{"formula": "hydroxylated m-HfO2(001) (7.6 bridging OH/nm²) after adsorption of 0.9 HF/nm²", "case": "simulation cell with a 1.05 nm² cross-section parallel to the surface", "xc": "RPBE//r²SCAN+rVV10", "vacuum level shift relative to the unmodified surface, referenced to the electrostatic potential deep in the slab [eV]": -0.25}